Calculated properties

- monoclinic HfO₂ [No. 14], Cu–Ba complex (Cuᵢ–Ba_Hf), charge +1, spin 1, about C1 symmetry, nucleus: O with 1 Cu at 1.90 Å, 2 Hf at 2.02 to 2.14 Å and 1 Ba at 2.44 Å, 1.9 Å from the atom with the most spin: HSE06 isotropic ¹⁷O hyperfine coupling a -20.0 MHz, axial ¹⁷O hyperfine coupling b (A∥ = a + 2b) -7.57 MHz, quadrupole coupling eQVzz/h of ¹⁷O -4.39 MHz, field-gradient asymmetry η 0.69, net spin on the atom (in its Voronoi cell) 0.085 electrons, net s spin on the atom (in its PAW sphere) 0.005 electrons